[TASK] RhIn3 (P42/mnm), at 6 GPa: density of states within about 0.4 eV of the Fermi energy = 0.231 states/eV per atom
[PET-MAD-S 1.6 (machine-learned potential)] ZnPo (F-43m) (remark: without LO-TO splitting): maximum zone-center phonon frequency (no LO-TO splitting) = 160 cm⁻¹